Neutral antisite Ge on the Nb sublattice (GeNb) in Nb2Mn3Ge (R-3m) (vs. pure elements, 24 atoms/cell) was studied in HSE (remark: doubtful: it includes the strain energy of another functional's geometry), where its formation energy E_f equals -0.43 eV. Within r2SCAN+rVV10, neutral antisite Rb on the Fr sublattice (RbFr) in FrRbMnF6 (F-43m) (vs. pure elements, 36 atoms/cell) (remark: doubtful: it includes the strain energy of another functional's geometry) is found to have a formation energy E_f of -0.06 eV.